First-principles data

Mn grain-boundary diffusion in fcc Rh along the Σ5 (310)[001] symmetric tilt boundary by RPBE (remark: the same calculation in r2SCAN missed its lab check) → migration barrier of the pair of substitutional Mn and a vacancy on Rh sites (along [001]) 0.79 eV, migration barrier of the pair of substitutional Mn and a vacancy on Rh sites (along [1-30]) 0.94 eV, migration barrier of the Mn interstitial or interstitialcy (along [001]) 0.58 eV, migration barrier of the Mn interstitial or interstitialcy (along [1-30]) 0.66 eV